r2SCAN+rVV10 predicts that the ligand transfer F* + SiCl4 → Cl* + SiFCl3, which hands Cl to a top Si atom (originally bonded to 3 O and 1 F) on amorphous SiO2 with 4.1 F/nm² (cell area 1.45 nm²) (remark: one patch of a glass that a learned potential made) has a new chlorine–silicon bond length in the product of 2.01 angstrom.